SrCa3Au (Pm-3m) was studied in DFT-r2SCAN, where its ħω_p equals 3.21 eV, its rms band velocity at the Fermi level equals 5.57 ×10⁵ m/s, its ρ·λ equals 27.7 ×10⁻¹⁶ Ω m² and its current spin polarisation P equals 7 %.

Within DFT-r2SCAN, Mg5PdAu6 (Immm) is found to have a density of electronic states at εF of 0.29 per eV per atom.

Within DFT-r2SCAN, Sr2HfZrAs4 (P2/m) is found to have a ρλ figure of merit along the worst transport axis of 118 ×10⁻¹⁶ Ω m².

Within r²SCAN+rVV10, C7H13O8N (P1) is found to have an energy offset between the first and second valence bands of 0.08 eV.

cubic perovskite BaGeO3 (Pm-3m) was studied in DFT-r2SCAN, where its occupation n_5p per Ba atom equals 5.9, its occupied Ba 5p band center relative to the Fermi level equals -9.60 eV, its occupation n_4s per Ge atom equals 0.6, its occupied Ge 4s band center relative to the Fermi level equals -8.02 eV, its occupation n_4p per Ge atom equals 1.0 and its occupied Ge 4p band center relative to the Fermi level equals -4.88 eV.

ScPdAl3 (Pnma) was studied in DFT-r2SCAN, where its G-modulus equals 46.9 GPa, its Young's modulus equals 122 GPa, its Poisson's ratio equals 0.30, its density ρ equals 4.39 g cm⁻³, its bulk modulus under hydrostatic loading equals 104 GPa and its universal anisotropy index A^U equals 0.40.

Within r²SCAN+rVV10, Rb2GaAlTe4 (Fddd) is found to have an occupation n_5s per Te atom of 1.7, a centre of gravity of the occupied Te 5s states with respect to the top of the valence band of -10.32 eV, an occupation n_5p per Te atom of 4.6 and a centre of gravity of the occupied Te 5p states with respect to the top of the valence band of -1.74 eV.

Sc6AsSe5 (C2/m) was studied in DFT-r2SCAN, where its nearest-neighbour bond length d(Sc–As) equals 2.62 Å and its nearest-neighbour bond length d(Sc–Se) equals 2.74 Å.

Within r²SCAN+rVV10, Y4ZrSb5 (I4/mmm) is found to have an occupation n_4d per Y atom of 2.0, an occupation n_4d per Zr atom of 2.9, an occupied Zr 4d band center relative to the Fermi level of -2.64 eV, an occupation n_5s per Sb atom of 1.5, an occupied Sb 5s band center relative to the Fermi level of -9.56 eV and an occupation n_5p per Sb atom of 3.9.

K2MnI2Br4 (C2/m) was studied in r²SCAN+U+rVV10, where its E_f equals -1.2 eV per atom.

Ba3Hf2VO9 (C2/m) was studied in DFT-HSE06, where its calculated min. direct gap equals 2.75 eV and its calculated SOC-corrected band gap equals 2.69 eV.

LaZrSn (I4/mmm) was studied in DFT-r2SCAN, where its absorptive part ε2 of the interband dielectric function averaged from 800 to 2500 nm equals 21.

Within DFT-r2SCAN, SrCaAuAl (Amm2) is found to have a Re(ε) at 633 nm of -8.5 and an ε2 at 633 nm of 8.9.

The 193Ir Mössbauer parameters of Mg3Rh2IrIn3 (P-62m) was studied in DFT-r2SCAN, where its Ir IS vs. Ir metal equals 0.28 mm/s.

Yb3Ag2 (P4/mbm) was studied in DFT-r2SCAN, where its shortest Ag–Ag distance equals 2.90 Å and its nearest-neighbour bond length d(Yb–Ag) equals 3.12 Å.

Within DFT-r2SCAN, AgIn (P2_1/m) is found to have an E_f of 0.0 eV per atom.

Sc5Cu4In (P4/mmm) was studied in DFT-r2SCAN, where its elastic modulus c11 equals 135 GPa, its elastic modulus c12 equals 64.1 GPa, its elastic modulus c13 equals 71.3 GPa, its elastic modulus c33 equals 128 GPa, its elastic modulus c44 equals 57.9 GPa and its elastic modulus c66 equals 53.2 GPa.

Ca2MgRhO6 (C2/m) was studied in DFT-r2SCAN, where its magnitude of CQ(Mg) equals 1.64 MHz, its Mg NQR frequency ν_NQR (highest line) equals 0.475 MHz, its principal component of the electric field gradient at the rhodium site equals -1.28 ×10²¹ V/m² and its EFG asymmetry parameter η at the Rh site equals 0.33.

TlMoH2Cl8 (P-1) was studied in r²SCAN+U+rVV10 shifted to the HSE06 gap, where its calculated absorption threshold measured from the band-gap energy equals 0.25 eV, its direct-transition absorption onset at α = 10 × 10⁴ cm⁻¹ equals 2.25 eV, its α_dir(589 nm) equals 6.2 per μm and its ideal PCE at 0.5 μm absorber thickness (direct transitions only) equals 23.2 %.

Within DFT-r2SCAN, Ni3Co3S8 (R-3m) is found to have an occupation n_3d per Ni atom of 8.5, an occupied Ni 3d band center relative to the Fermi level of -2.74 eV, an occupation n_3d per Co atom of 7.6, an occupied Co 3d band center relative to the Fermi level of -2.36 eV, an occupation n_3p per S atom of 4.6 and an occupied S 3p band center relative to the Fermi level of -4.13 eV.

Within DFT-r2SCAN, Al2Se3 (Pnma) is found to have an E_f of -1.0 eV per atom. Measurements on Al2Se3 (phase not stated) find a formation enthalpy of -135 kcal/mol (298 K).

BaLa4In5 (P4/mmm) was studied in DFT-r2SCAN, where its elastic modulus c11 equals 53.9 GPa, its elastic modulus c12 equals 39.8 GPa, its elastic modulus c13 equals 38.5 GPa, its elastic modulus c33 equals 57.3 GPa, its elastic modulus c44 equals 33.9 GPa and its elastic modulus c66 equals 36.9 GPa.

Sr3BiSe4 (I4/mmm) was studied in r²SCAN+rVV10, where its ħω_p equals 4.13 eV, its rms band velocity at the Fermi level equals 13.0 ×10⁵ m/s, its ρ·λ equals 37.6 ×10⁻¹⁶ Ω m², its plasma frequency along the direction where it is lowest equals 0.16 eV, its maximum Drude plasma frequency equals 5.05 eV and its resistivity–mean free path product along the best axis equals 25.1 ×10⁻¹⁶ Ω m².

Within DFT-r2SCAN, VNi15Ge4 (P4/mmm) is found to have an E_f of -0.2 eV per atom.

Within DFT-r2SCAN, Ca2AlRhO6 (P2_1/c) is found to have a magnitude of CQ(Al) of 0.645 MHz, an Al NQR frequency ν_NQR (highest line) of 0.190 MHz, a principal component of the electric field gradient at the rhodium site of 1.47 ×10²¹ V/m² and an EFG asymmetry parameter η at the Rh site of 0.63.

Within r²SCAN+rVV10, RhTe6Cl3 (R-3c) is found to have an E_f of -0.5 eV per atom.

La4SnTe2Se (P2/m) was studied in r²SCAN+rVV10, where its C_abs/V of a small sphere in water (400–700 nm) equals 17 μm²/μm³ and its C_abs/V of a small sphere in water (700–1350 nm) equals 13 μm²/μm³.

Ti8In4BN3 (P-3m1) was studied in DFT-r2SCAN, where its occupation n_2p per B atom equals 2.6, its occupied B 2p band center relative to the Fermi level equals -1.97 eV, its occupation n_2p per N atom equals 4.1 and its occupied N 2p band center relative to the Fermi level equals -5.68 eV.

LuPdSn (P-62m) was studied in DFT-r2SCAN, where its ε2 at 3 eV excluding the intraband (Drude) term equals 16 and its ε2 at 5 eV excluding the intraband (Drude) term equals 7.5.

Within DFT-r2SCAN, Ca3Ag8 (Im-3m) is found to have an occupation n_4d per Ag atom of 9.9 and an occupied Ag 4d band center relative to the Fermi level of -5.00 eV.

UZrRh6 (P4/mmm) was studied in DFT-r2SCAN, where its CIE L* equals 75, its CIELAB a* equals 7, its b* (CIELAB color) equals -6 and its C* (CIELAB color) equals 9.

Sc6P5 (C2/m) was studied in DFT-r2SCAN, where its ρλ figure of merit along the worst transport axis equals 37.5 ×10⁻¹⁶ Ω m².